KTl2F3 (Immm, No. 71) / r2SCAN / b-axis hole mass m_h,b 0.53 mₑ / hole effective mass along the a axis 0.72 mₑ / c-axis hole effective mass 46 mₑ
KNiPuS3 (Cmcm) / r2SCAN / crystal density 5.14 g/cc
Sr2RhPt3Zn4 (P-4m2, No. 115) / r2SCAN / 4d-projected local density of states at the Fermi level per eV per strontium atom 0.22 / 4d-projected local density of states at the Fermi level per eV per rhodium atom 0.51 / 5d-projected local density of states at the Fermi level per eV per platinum atom 0.15 / 3d-projected local density of states at the Fermi level per eV per zinc atom 0.008
KPb(CO3)2 (C2/c, No. 15) / r2SCAN / shortest C–O bond length 1.27 Å / shortest Pb–O bond length 2.36 Å / shortest K–O bond length 2.75 Å